DFT results

We ran DFT (r2SCAN) on Tl2Hf(BO3)2 (R-3m) and found that its density is 7.40 g/cm³ and its cohesive energy is 6.11 eV/atom.
We ran DFT (PBEsol) on TcTi2 (I4/mmm, #139) and found that its density is 7.03 g/cm³ and its states at Fermi level is 1.40 per eV per atom.
When AsO6SbSc2 (R3, #146) is calculated with rev-vdW-DF2, the density is 4.10 g/cm³ and the energy above competing phases is 50 meV/atom.
We ran DFT (r2SCAN) on Ac2LiO7Si2 (P-421m, #113) and found that its density is 6.05 g/cm³, its energy above competing phases is 167 meV/atom, its cohesive energy is 6.27 eV/atom and its states at Fermi level is 0.11 per eV per atom.